First-principles data

Crystal  Symmetry  System  Functional  Remark  Result
In₇PAs₄Sb₂  R3m  neutral As-on-In antisite defect (site 3 of 7), 42-atom host supercell, chemical potentials taken from the elemental phases  DFT-HSE06  doubtful: it includes the strain energy of another functional's geometry  defect formation energy 1.33 eV
Cs₂CaCl₂I₂  I4/mmm  (100) slab, slab thickness = 10.8 Å  PBEsol+D3(BJ)  -  surface energy 0.38 J/m²
MgNiIn  Pnma  (100) slab, slab thickness = 8.5 Å  DFT-PBEsol  -  surface energy 1.21 J/m²
BaMg4Ge2Si  P4/mmm  neutral Ge vacancy, 32-atom cell  DFT-r2SCAN  -  mean outward shift of the defect site's first shell of neighbours 0.003 Å; largest shift of a host atom 0.075 Å
KNa₂ScI₆  R3  neutral Na monovacancy (site 1 of 2), simulation box of 30 atoms  N12  -  net spin moment of the cell 0.999 μB; largest spin moment on one atom 0.133 μB
RhTeBr  R3m  -  DFT-HSE06  -  mean electron mass 0.54 electron masses
Sc₃Ir₂Ni  P4/mmm  (101) slab, slab thickness = 6.0 Å  DFT-r2SCAN  -  work function 3.44 eV
Ti8Ir2Ga  C2/m  -  DFT-PBEsol  -  energy of formation -0.48 eV per atom
InGa4As5  Cm  (010) surface, 4.1 Å film  HSE12s  -  ionization potential 5.70 eV
SrMg₂I₆  C2/m  2D slab, layer number N = 1  r2SCAN+D3(BJ)  -  theoretical smallest direct gap 4.175 eV
beta-sodium borohydride  P4₂/nmc  Ga at the B position, 1 in every 8 substituted  AM05  doubtful: it includes the strain energy of another functional's geometry  substitution energy 1.57 eV
HfZrGe₂As₂  P4mm  neutral As monovacancy (5-fold site), 24-atom host supercell, chemical potentials taken from the elemental phases  DFT-PBEsol  -  defect formation energy 2.64 eV